Computed values

Compound; Symmetry; Case; Method; Remark; Result
monoclinic WNb7Al7MnO32; Pm; -; r²SCAN; -; "D_calc 4.61 g cm⁻³; E_hull (compound itself excluded from the hull) 21 meV per atom; atomisation energy per atom 6.56 eV per atom"
orthorhombic Bi3ScBa3; Cmce; -; r²SCAN+rVV10; -; magnetization M 0.00 μB per atom
trigonal Ga2Ni3GeSi3 (0001) surface; P3m1; -; RPBE; on the Si side of (0001), next to Ni; "Ea(H2(g) dissociative adsorption, RPBE) 0.97 eV; RPBE transition-state energy for H2 dissociation 0.97 eV"
Si2AsPCl2; P21; S on Cl's site; r²SCAN+rVV10, against HSE06's band edges; relaxed again to a c axis 10% shorter than its try's; "distance of the deepest charge transition level from the closer band edge 1.47 eV; defect-related photoluminescence (PL) peak energy 1.21 eV; defect capture barrier Eb (classical) 1.38 eV"